First-principles data

Q: What does r²SCAN+rVV10 give for HfS3 (P21/m)?
A: The lattice thermal conductivity κ_a at room temperature from r2SCAN BTE calculations is 11.16 W m-1 K-1, the lattice thermal conductivity along the b axis at room temperature (BTE, r2SCAN) is 24.33 W m-1 K-1, the c-axis κ_lat at room temperature from first-principles Boltzmann transport (r²SCAN) is 1.75 W m-1 K-1, the MFP below which phonons contribute 50% of κ_lat at room temperature (r²SCAN, BTE) is 98.8 nm, the direction-averaged phonon thermal conductivity of the isotopically pure crystal at room temperature from the Boltzmann transport equation with r2SCAN is 12.47 W m-1 K-1 and the fractional four-phonon contribution to the inverse lifetime of heat-carrying phonons at room temperature from Boltzmann transport theory at the r2SCAN level is 8.5 %.

Task: estimate the r2SCAN result for ordered BeSn0.5Ge0.5P2 (P222_1, orthorhombic).
Answer: lattice thermal conductivity κ_a at room temperature from r2SCAN BTE calculations 37.57 W m-1 K-1, lattice thermal conductivity along the b axis at room temperature (BTE, r2SCAN) 31.85 W m-1 K-1, c-axis κ_lat at room temperature from first-principles Boltzmann transport (r²SCAN) 36.76 W m-1 K-1, MFP below which phonons contribute 50% of κ_lat at room temperature (r²SCAN, BTE) 436.9 nm, direction-averaged phonon thermal conductivity of the isotopically pure crystal at room temperature from the Boltzmann transport equation with r2SCAN 41.79 W m-1 K-1 and fractional four-phonon contribution to the inverse lifetime of heat-carrying phonons at room temperature from Boltzmann transport theory at the r2SCAN level 5.4 %

Task: estimate the r2SCAN result for NaCu3TiSe4 (Cm).
Answer: lattice thermal conductivity κ_a at room temperature from r2SCAN BTE calculations 1.40 W m-1 K-1, lattice thermal conductivity along the b axis at room temperature (BTE, r2SCAN) 1.78 W m-1 K-1, c-axis κ_lat at room temperature from first-principles Boltzmann transport (r²SCAN) 0.54 W m-1 K-1, MFP below which phonons contribute 50% of κ_lat at room temperature (r²SCAN, BTE) 31.7 nm, direction-averaged phonon thermal conductivity of the isotopically pure crystal at room temperature from the Boltzmann transport equation with r2SCAN 1.24 W m-1 K-1 and fractional four-phonon contribution to the inverse lifetime of heat-carrying phonons at room temperature from Boltzmann transport theory at the r2SCAN level 12.6 %

Task: estimate the r2SCAN result for lanthanum metaborate (P2_1/c, monoclinic).
Answer: lattice thermal conductivity κ_a at room temperature from r2SCAN BTE calculations 5.90 W m-1 K-1, lattice thermal conductivity along the b axis at room temperature (BTE, r2SCAN) 5.99 W m-1 K-1, c-axis κ_lat at room temperature from first-principles Boltzmann transport (r²SCAN) 5.79 W m-1 K-1, MFP below which phonons contribute 50% of κ_lat at room temperature (r²SCAN, BTE) 19.6 nm, direction-averaged phonon thermal conductivity of the isotopically pure crystal at room temperature from the Boltzmann transport equation with r2SCAN 5.95 W m-1 K-1 and fractional four-phonon contribution to the inverse lifetime of heat-carrying phonons at room temperature from Boltzmann transport theory at the r2SCAN level 4.7 %

Task: estimate the r2SCAN result for ordered K0.625Na0.25Li0.125Si (P2_12_12_1, orthorhombic).
Answer: lattice thermal conductivity κ_a at room temperature from r2SCAN BTE calculations 0.54 W m-1 K-1, lattice thermal conductivity along the b axis at room temperature (BTE, r2SCAN) 0.48 W m-1 K-1, c-axis κ_lat at room temperature from first-principles Boltzmann transport (r²SCAN) 0.47 W m-1 K-1, MFP below which phonons contribute 50% of κ_lat at room temperature (r²SCAN, BTE) 12.9 nm, direction-averaged phonon thermal conductivity of the isotopically pure crystal at room temperature from the Boltzmann transport equation with r2SCAN 0.50 W m-1 K-1 and fractional four-phonon contribution to the inverse lifetime of heat-carrying phonons at room temperature from Boltzmann transport theory at the r2SCAN level 10.0 %

Q: What does r²SCAN+rVV10 give for Cd4ZnTe5 (R3m)?
A: The lattice thermal conductivity κ_a at room temperature from r2SCAN BTE calculations is 3.72 W m-1 K-1, the lattice thermal conductivity along the b axis at room temperature (BTE, r2SCAN) is 3.72 W m-1 K-1, the c-axis κ_lat at room temperature from first-principles Boltzmann transport (r²SCAN) is 3.54 W m-1 K-1, the MFP below which phonons contribute 50% of κ_lat at room temperature (r²SCAN, BTE) is 102.9 nm, the direction-averaged phonon thermal conductivity of the isotopically pure crystal at room temperature from the Boltzmann transport equation with r2SCAN is 3.71 W m-1 K-1 and the fractional four-phonon contribution to the inverse lifetime of heat-carrying phonons at room temperature from Boltzmann transport theory at the r2SCAN level is 28.5 %.

Q: What does r2SCAN give for delafossite CuInO2 (R-3m)?
A: The lattice thermal conductivity κ_a at room temperature from r2SCAN BTE calculations is 26.49 W m-1 K-1, the lattice thermal conductivity along the b axis at room temperature (BTE, r2SCAN) is 26.49 W m-1 K-1, the c-axis κ_lat at room temperature from first-principles Boltzmann transport (r²SCAN) is 37.10 W m-1 K-1, the MFP below which phonons contribute 50% of κ_lat at room temperature (r²SCAN, BTE) is 151.1 nm, the direction-averaged phonon thermal conductivity of the isotopically pure crystal at room temperature from the Boltzmann transport equation with r2SCAN is 30.78 W m-1 K-1 and the fractional four-phonon contribution to the inverse lifetime of heat-carrying phonons at room temperature from Boltzmann transport theory at the r2SCAN level is 9.6 %.

Q: What does r2SCAN give for olivine-type Mg2GeSe4?
A: The lattice thermal conductivity κ_a at room temperature from r2SCAN BTE calculations is 1.90 W m-1 K-1, the lattice thermal conductivity along the b axis at room temperature (BTE, r2SCAN) is 2.62 W m-1 K-1, the c-axis κ_lat at room temperature from first-principles Boltzmann transport (r²SCAN) is 3.74 W m-1 K-1, the MFP below which phonons contribute 50% of κ_lat at room temperature (r²SCAN, BTE) is 37.9 nm, the direction-averaged phonon thermal conductivity of the isotopically pure crystal at room temperature from the Boltzmann transport equation with r2SCAN is 2.80 W m-1 K-1 and the fractional four-phonon contribution to the inverse lifetime of heat-carrying phonons at room temperature from Boltzmann transport theory at the r2SCAN level is 6.0 %.